We ran r2SCAN+rVV10 on the (310) face of Bi4 Sc5 Te1 (I4/m) and found that its work function is 3.87 eV.

When the (001) face of Fe1 La1 Os1 Si2 (I-4m2) is calculated with DFT (r2SCAN), the work function is 2.37 eV.

When the (0001) surface of Rh3SnGe2 (P6/mmm) is calculated with DFT (LDA), the work function is 4.78 eV.

We ran r2SCAN+rVV10 on the (10-11) face of Bi1 Li3 Sr2 (R-3m) and found that its work function is 2.60 eV.

We ran DFT (r2SCAN) on the (20-21) face of B1 Os1 Zr1 (P-62m) and found that its work function is 4.07 eV.

When the (120) face of As4 Ge2 Hf3 (Pnma) is calculated with r2SCAN+rVV10, the work function is 4.46 eV.

When the (321) face of Ca4 Mg1 Sn3 (I4/mcm) is calculated with DFT (r2SCAN), the work function is 3.30 eV.

When the (112) surface of NdScNi (Pnma) (no spin) is calculated with r2SCAN+rVV10, the work function is 3.32 eV.

We ran DFT (r2SCAN) on the (001) surface of Ti4Ta3GaAlC6 (P2/m) and found that its work function is 4.08 eV.

When the (10-12) surface of Ti5N4 (P-3m1) is calculated with DFT (r2SCAN), the work function is 3.05 eV.

We ran DFT (r2SCAN) on the (212) face of Al1 Ga2 Zr1 (P4/mmm) and found that its work function is 4.12 eV.

When the (001) face of B1 Co4 Ge1 (Pnma) is calculated with DFT (r2SCAN), the work function is 4.50 eV.

When the (11-22) surface of Hf2TiMo3C6 (P63/mcm) is calculated with DFT (r2SCAN), the work function is 4.66 eV.

We ran DFT (LDA) on the (150) face of Ca2 Ir1 N1 (Cmcm) and found that its work function is 2.89 eV.

We ran r2SCAN+rVV10 on the (10-11) face of B2 La1 Os2 (P6222) and found that its work function is 3.15 eV.

We ran DFT (r2SCAN) on the (01-12) face of Re1 Ti2 (P-3m1) and found that its work function is 3.97 eV.

We ran DFT (r2SCAN) on the (111) surface of B2 YZn (Pm-3m) and found that its work function is 3.21 eV.

When the (100) face of Mg1 Pt1 (P4/mmm) is calculated with DFT (r2SCAN), the work function is 4.05 eV.

We ran DFT (r2SCAN) on the (113) face of Si2 Ta3 Ti1 (Cmmm) and found that its work function is 4.33 eV.

When the (101) face of Co2 Pd1 (I4/mmm) is calculated with DFT (r2SCAN), the work function is 4.56 eV.

We ran DFT (r2SCAN) on the (111) surface of MoN (Pm-3m) and found that its work function is 5.13 eV. When MoN (phase not stated) is measured, the work function is 5.33 eV (capacitor top electrode material).

When the (210) face of Ga1 Ni1 Pr1 (Pnma) (spin-restricted) is calculated with DFT (r2SCAN), the work function is 3.36 eV.

We ran DFT (PBEsol) on the (100) face of Ga2 Li1 Ta1 (P4/mmm) and found that its work function is 3.69 eV.

When the (100) face of Al2 Mg1 Ru1 (Fm-3m) is calculated with DFT (r2SCAN), the work function is 3.67 eV.

We ran DFT (r2SCAN) on the (101) face of As1 Hf4 Ir2 Pd2 Sb1 Sn2 (C2) and found that its work function is 4.16 eV.

We ran DFT (r2SCAN) on the (01-11) face of Au14 Ba13 Sb14 (P-3) and found that its work function is 3.76 eV.

When the (211) face of Co1 Fe1 Ti2 (Fm-3m) is calculated with DFT (r2SCAN), the work function is 3.73 eV.

We ran r2SCAN+rVV10 on the (10-10) surface of hcp Cd (P63/mmc) and found that its work function is 4.11 eV. In experiments on Cd (A3, P63/mmc), the work function is 4.1 eV.

When the (0001) face of Ti2S3 (titanium(III) sulfide) (P63/mmc) is calculated with DFT (r2SCAN), the work function is 5.56 eV.

We ran DFT (r2SCAN) on the (112) face of ordered Mg0.5Zn0.5Pt (I4/mmm) and found that its work function is 4.59 eV.

We ran DFT (r2SCAN) on the (401) face of Ag4 Ga2 Mg5 (Pbam) and found that its work function is 3.99 eV.

We ran DFT (r2SCAN) on the (111) surface of NbPt3 (I4/mmm) and found that its work function is 4.77 eV.